DFT results

IF4⁻(g) → IF3⁻(g) + F(g) by ωB97M-V//ωB97X-D3(BJ) (remark: not checked against measurements) -> fragmentation energy at 0 K 3.90 eV
conversion of adsorbed WF6 and adsorbed silicon into adsorbed WF5 and adsorbed SiF on W(110) by RPBE//rev-vdW-DF2 (remark: this method puts whole depositions too far uphill; an adsorbed state has a lower form, perhaps behind a barrier) -> ΔE_rxn (species adsorbed separately) -2.02 eV
bare Ir(111) facet, reaction MoO2Cl2 → MoOCl2* + O* (dissociative adsorption), 1.02 nm² surface cell by r²SCAN+rVV10 (remark: not checked against measurements) -> E_ads of the unreacted molecule (negative = bound) -1.53 eV, reaction energy with the separated reactants as the zero of energy, to the product -1.53 eV, reaction energy ΔE, separated reactants → product, at the most favorable site found -1.64 eV
amorphous TiO2 film surface with an areal OH density of 4.1/nm², tricarbonyl(trimethylenemethane)ruthenium adsorbed on a full inhibitor layer of ethanol (bound by EtOH + OH* → C2H5O* + H2O; 4.1 per nm²), 1.46 nm² supercell by ωB97M-V//r²SCAN+rVV10 (remark: not checked against measurements; one patch of a glass that a learned potential made) -> adsorption energy for molecular (undissociated) adsorption, negative if favorable -0.75 eV
Si(100)-(2×1) with two Cl atoms per dimer, one at each end, surface Cl atom (bonded to Al of the adsorbate; 2.5 Å above the adsorbate-free surface's top heavy atom) beside reacted AlMe2(OiPr) (split into C4H10AlClO (with Cl from the slab, with no bond to the surface) and CH3 (on Si)), 0.85 nm⁻² coverage by r²SCAN+rVV10 (remark: other products may be lower) -> surface–adsorbate Cl–Al bond length 2.11 Å
amorphous InGaZnO4 (a-InGaZnO4), O atom (bonded to 2 Ga and 1 Zn; 2.62 Å from the defect) at an O vacancy holding two H (charge +2; as one H on metal and a hydroxyl; the missing O was bonded to 1 In and 2 Ga; nearest metals Ga at 1.9 Å, Ga at 2.1 Å, In at 2.3 Å, Zn at 2.9 Å and Zn at 3.1 Å) by DFT (r2SCAN) (remark: such values missed their lab check; a learned potential made the glass; includes a lasting rearrangement of the glass) -> ¹⁷O C_Q 4.65 MHz, electric field gradient asymmetry parameter 0.48
Rh(C2H4)(acac) adsorbed on Rh(211), acac: acetylacetonate by rev-vdW-DF2 -> shortest Rh-Rh bond length at the adsorbate/surface interface 2.56 Å, shortest C–Rh bond length between adsorbate and surface 2.18 Å, shortest O–Rh bond length between adsorbate and surface 2.14 Å, max. Rh-C bond length (adsorbate) 2.19 Å, maximum C-C bond length within the adsorbate 1.51 Å, intramolecular Rh–O bond length of the adsorbed species 2.17 Å
amorphous In-Zn-O with In:Zn = 1:1, O atom (bonded to 3 In and 1 Zn; 3.13 Å from the defect) (the higher in coupling of 2 such) at an O vacancy (charge 0; the missing O was bonded to 2 In and 3 Zn; nearest metals Zn at 1.7 Å, In at 2.0 Å, Zn at 2.2 Å, Zn at 2.6 Å and In at 2.6 Å) by DFT (r2SCAN) (remark: such values missed their lab check; a learned potential made the glass) -> ¹⁷O C_Q -1.79 MHz, electric field gradient asymmetry parameter 0.81
gas-phase reaction NbCl5(CO) → NbCl5 + CO by ωB97M(2)//PBE0-D3(BJ) (remark: not checked against measurements) -> bond dissociation enthalpy, ΔH_298 33.6 kJ/mol
amorphous In-Ga-Zn oxide (In:Ga:Zn = 1:4:1), O atom (of those within 4 Å) whose 1s level changes most at interstitial H (charge -1) by HSE06 ΔSCF on r²SCAN geometries (remark: not checked against measurements; a learned potential made the glass; some sites include a lasting rearrangement of the glass; most sites probably have a lower form) -> 1σ width of the O 1s core-level shift (CLS) distribution for 8 sites 0.52 eV
amorphous multicomponent oxide with In, Ga and Zn cations in a mole ratio of 1:2:1, O vacancy (charge +1; the missing O was bonded to 1 In and 2 Ga; nearest metals Ga at 1.7 Å, In at 2.7 Å, Ga at 2.9 Å, Ga at 3.0 Å and Zn at 3.1 Å) by LAK on r²SCAN geometries (remark: not checked against measurements; a learned potential made the glass; this form is never the stable one in HSE06) -> rms EPR linewidth ΔB_rms (whole pattern, In, Ga and H hyperfine structure) 148.4 mT, second-moment width √M2 of the full In, Ga and H ESR hyperfine envelope omitting the nucleus with the largest share of M2 5.4 mT, PR_spin (fraction of cell, ≈170 atoms) 0.022
otherwise hydrogen-terminated Si(001) 2x1 surface, reaction SnH4(g) → SnH3* + H* (dissociative adsorption) at the two atoms of one dimer (bare Ge and bare Ge), 2.36 nm² surface cell by transition-state theory on HSE06-D3(BJ)//r²SCAN+rVV10 (remark: r2SCAN+rVV10 missed its lab check on barriers) -> base-10 logarithm of the per-site rate (s⁻¹, per free site) of barrier crossing from the gas at 1 Torr and 800 °C 4.4, base-10 logarithm of the per-site rate (s⁻¹, per free site) of barrier crossing from the gas at 1 Torr and 1000 °C 4.1, log10 k_ads→TS (k in s⁻¹) at 400 °C 11.1, log10 k_ads→TS (k in s⁻¹) at 600 °C 11.4, log10 k_ads→TS (k in s⁻¹) at 800 °C 11.5, log10 k_ads→TS (k in s⁻¹) at 1000 °C 11.6